formula, case, method, remark, reaction energy of the ligand's uptake [eV]
α-AlF3(01-12) at its fivefold site, "reaction Al* + F* + Sn(acac)2(g) → Al(acac)* + SnF(acac)(g) at a top Al atom (originally bonded to 5 F), 1.92 nm² cell", r2SCAN+rVV10, not checked against measurements, -1.46